Simulation summary

We ran WC on Al2TaC3 in P-3m1, no. 164 ((10-10) biaxial strain, ε = +1%) and found that its N(E) within ~0.2 eV of EF is 0.299 states/eV per atom. When NaGeSb in P6_3mc, no. 186 ((0001) biaxial strain, ε = +1%) is calculated with evGW0@r2SCAN, the theoretical Eg^dir is 0.841 eV. When Ta2P3 in P-6m2, no. 187 is calculated with DFT-LDA, the N(E) within ~0.2 eV of EF is 0.654 states/eV per atom. We ran N12 on Ir2CoNi in C2/m, no. 12 (uniaxial [100] strain of +1.5%) and found that its N(E) within ~0.2 eV of EF is 1.489 states/eV per atom, its mean magnitude of the group velocity on the Fermi surface is 3.023 10⁵ m/s, its spin polarization near the Fermi level is -10.48 %, its maximum local spin moment is 1.374 μ_B, its elastic strain energy is 3.282 meV per atom and its σ_uniaxial (tensile > 0) is 5.769 GPa. We ran DFT-LDA on galena (lead sulphide) in Fm-3m, no. 225 (uniaxial [110] strain of +0.5%) and found that its softest optical mode frequency at q = 0 (negative if unstable) is 76.25 1/cm. We ran MACE-MPA-0 (machine-learned potential) on TiCuZn in P6_3/mmc, no. 194 and found that its formation energy per atom is -0.2 eV atom⁻¹. We ran MS2 on iron disilicide (FeSi2) in Fm-3m, no. 225 ((001) biaxial strain, ε = +3.6%) and found that its theoretical band-gap energy is 0.0 eV. Experiment gives unstrained FeSi2 (orthorhombic β, Cmce) a band gap of 0.85 eV (298 K, direct). When ScPdAg in Cmcm, no. 63 (constrained to the ScPdZn lattice) is calculated with DFT-LDA, the theoretical band-gap energy is 0.0 eV.